DFT-r2SCAN predicts that Mg2Ag2Ga [Cmc2_1, #36] has a formation energy of -0.11 eV per atom.